First-principles data

Co₆TiZr₂Sc₃ in Cmmm
functional: r²SCAN
remark: doubtful
longest center-to-vertex distance in the Ti coordination polyhedron: 2.673 Å

AgBS₂ in C2/c, -2% biaxial strain in the (001) plane
functional: ωB97X
calculated energy gap: 7.28 eV

HgPb₆S₆Se in R3m
functional: HSE
calculated energy gap: 1.43 eV

SrPdF6 in R-3m
functional: mBEEF
volume per atom: 13.5 Å3/atom